Computed values

With HSE06, we obtain for the (11-20) surface of AgCu4Al3 in P3m1 (5.5 Å film) (remark: doubtful: the k-mesh, or the interpolation on it, may be too coarse) a near-Fermi-level density of states (DOS, window half-width ≈ 0.2 eV) of 0.292 states/eV per atom.
With GGA-PBEsol, we obtain for orthorhombic ordered Mg₀.₇₅Zn₀.₂₅Se₀.₆₂₅S₀.₁₂₅Te₀.₂₅ in Fmm2, no. 42 an electron effective mass of 0.17 m_0.
Calculations on the (010) face of orthorhombic BaF₈Mo₂ in Immm, no. 71 (slab thickness = 12.5 Å) with WC (remark: not the ground state) yield a maximum spin magnetic moment on a single atom of 2.422 Bohr magnetons.
With GAM, we obtain for the (100) face of tetragonal As₂Pd₇Sb₂Zn in I4/mmm, no. 139 (slab thickness = 8.0 Å) (remark: doubtful: it includes the strain energy of another functional's geometry) an E_surf of 0.44 J/m².